Computed values

SevenNet-l3i5 (machine-learned potential) run on dimanganese trioxide (R-3, No. 148), -2% (0001) biaxial strain (remark: doubtful) finished: strain energy per atom = 6.210 meV per atom, mean in-plane stress (negative in compression) = -5.275 GPa
rMS-RPBEl run on Al₃B₄P₅As₂ (Imm2, No. 44), -1.5% (010) biaxial strain finished: strain energy per atom = 5.822 meV per atom, mean in-plane stress (negative in compression) = -3.990 GPa
MACE-MPA-0 (machine-learned potential) run on AlNi (C2/m, No. 12), +1.5% (001) biaxial strain finished: strain energy per atom = 4.894 meV per atom, mean in-plane stress (negative in compression) = 3.935 GPa
GGA-PBEsol run on Hf₃FeRh₂ (P4/mmm, No. 123), +1.2% (001) biaxial strain (remark: doubtful) finished: strain energy per atom = 0.379 meV per atom
MACE-MPA-0 (machine-learned potential) run on Hg₃SSe₂ (P3m1, No. 156), -2% [0001] uniaxial strain finished: strain energy per atom = 1.958 meV per atom, uniaxial stress (tension positive) = -1.034 GPa
MACE-MPA-0 (machine-learned potential) run on W₅Ge₃ (I4/mcm, No. 140), -1% (001) biaxial strain finished: strain energy per atom = 4.710 meV per atom, mean in-plane stress (negative in compression) = -5.202 GPa
optB88-vdW run on Mg2Si (Fm-3m), +2.4% uniaxial strain along [111], other dimensions held finished: strain energy per atom = 4.209 meV per atom, uniaxial stress (tension positive) = 2.579 GPa
PET-OMAD-S (machine-learned potential) run on Cd₅MgSe₄Te₂ (P3m1, No. 156), -0.8% [11-20] uniaxial strain finished: strain energy per atom = 0.232 meV per atom, uniaxial stress (tension positive) = -0.310 GPa
GGA-PBEsol run on PbCd₃SeTe₃ (Pmm2, No. 25), biaxially strained by +1% in the (001) plane, cell otherwise fixed finished: strain energy per atom = 1.408 meV per atom, mean in-plane stress (negative in compression) = 0.763 GPa
GGA-PBEsol run on Ni₂GeS₄ (Fd-3m, No. 227), +3% (001) biaxial strain (remark: doubtful) finished: strain energy per atom = 6.636 meV per atom
PET-OMat-S (machine-learned potential) run on Cu5AgP (P4/mmm), +2.25% shear strain between [110] and [001] finished: strain energy per atom = 0.679 meV per atom, shearing stress = 0.717 GPa
PET-OMat-S (machine-learned potential) run on In₅GaAl₂Sb₈ (Cm, No. 8), +3% (001) biaxial strain finished: strain energy per atom = 6.742 meV per atom, mean in-plane stress (negative in compression) = 1.698 GPa
PET-OMat-S (machine-learned potential) run on TlCu₂InCl₆ (R-3, No. 148), -2.25% [11-20] uniaxial strain finished: strain energy per atom = 0.591 meV per atom, uniaxial stress (tension positive) = -0.359 GPa
MACE-MPA-0 (machine-learned potential) run on AgNi₂VS₄ (P-42m, No. 111), -1% (001) biaxial strain finished: strain energy per atom = 0.922 meV per atom, mean in-plane stress (negative in compression) = -0.709 GPa
SOGGA11 run on tetragonal AGS, uniaxial strain ∥ [100]: +3%, transverse dimensions constant finished: strain energy per atom = -9.170 meV per atom, uniaxial stress (tension positive) = 0.736 GPa
MACE-MPA-0 (machine-learned potential) run on inverse Heusler Fe₂CoGe, +2% (110) biaxial strain finished: strain energy per atom = 10.15 meV per atom, mean in-plane stress (negative in compression) = 6.555 GPa